Computed values

With rev-vdW-DF2, we obtain for the reaction Rh(acac)(cod)* + O* → Rh(acac)* + cyclo[CH(O)CH2CH2CHCHCH2CH2CH]* on Rh(211) (acac: acetylacetonate, cod: 1,5-cyclooctadiene) (remark: the saddle is only one stage's, and another may be higher; a much lower path may exist; DFT didn't follow the whole path) a rhodium-carbon distance in the activated complex (bond being broken) of 2.08 Å, a r(C···O) of the newly forming bond in the transition structure of 2.02 Å, a magnitude of the imaginary vibrational wavenumber at the saddle point, slab kept rigid of 353 cm^-1, a Q_ads^TS (Bader, net) of -1.04 e and a ZPE correction to Ea,fwd of -0.18 eV.